Calculated properties

formula; system; functional; remark; result
one F atom replacing one O atom in amorphous In-Ga-Zn oxide (In:Ga:Zn atomic ratio 2:1:2); O site coordinated by one Ga (1.94 Å), two Zn (1.98, 1.99 Å) and one In (2.22 Å) in the pristine host; r²SCAN; "a learned potential made the glass; not checked against measurements; one site in one model; in a larger cell the conduction band may take its electrons"; transition level below conduction band (+1/-1) -1.23 eV
fragmentation of CdO into cadmium and oxygen atoms in the vapor phase; -; CCSD(T)//ωB97X-D3(BJ); "not checked against measurements; the neutral has a lower form"; bond dissociation energy at 0 K 0.62 eV